DFT results

According to r2SCAN+rVV10, a free-standing (011) slab of polar orthorhombic (Pca21) HfO2 with 8 cation layers (in-plane lattice biaxially strained by -3%, c is the polar axis, negative face decorated with H⁺ and positive face with OH⁻, each at 1 per 35 Å²) (remark: not checked against measurements; it may have no barrier to the lower form; sensitive to the arrangement of H; only metastable) has a difference in vacuum energy level, positively poled face minus negatively poled face of 0.67 eV and an ionisation energy change ΔIE from the bare film (bulk band-edge reference, two-face average) of -0.51 eV.
At the PBEsol on r2SCAN+rVV10 geometries level, a free-standing (111) film of 5 cation layers cut from polar orthorhombic (Pca21) ZrO2 (polar axis c, with 6 H2O taken up on each face per 46 Å² cell) (remark: not checked against measurements; some molecules are loosely bound and turn easily; sensitive to the arrangement of H) shows a difference in vacuum energy level, positively poled face minus negatively poled face of -2.55 eV.
According to r2SCAN+rVV10, a free-standing (001) slab of polar orthorhombic (Pca21) Hf0.5Zr0.5O2 with 6 cation layers (polar axis c, Hf and Zr in alternate planes, at -3% biaxial strain, with 1 × (OH⁻ added on the positive face and H⁺ added on the negative face) per 25 Å² cell) (remark: not checked against measurements; sensitive to the arrangement of H) has a difference in vacuum energy level, positively poled face minus negatively poled face of -0.66 eV.